NaAl₅Ge (P4/nmm), compare: mixture / BEEF-vdW against the same mixture / ΔE vs. competing-phase mixture (BEEF-vdW) 31 meV per atom